Compound  Space group  Method  Remark  Formation energy per atom [eV/atom]
Li3Ce2C4O12F  P6_3/mmc  r²SCAN  doubtful: it includes the strain energy of another functional's geometry  -2.34